formula	symmetry	system	functional	result
CrW7B8	C2	-	DFT-PBEsol	atomic volume 10.1 Å³ per atom
Cd₂Hg₄Te₇Zn	Cm	I substituting for Te (I_Te) (site 4 of 7), 1 in every 21 substituted	PET-MAD-S 1.6 (machine-learned potential)	substitution energy -0.01 eV
AsGaInN (112̄0) surface	P3m1	7.5 Å thick film	DFT-PBEsol	CBM depth below vacuum 4.53 eV
TaNbW2	P4/mmm	-	DFT-PBEsol	atomic volume 16.5 Å³ per atom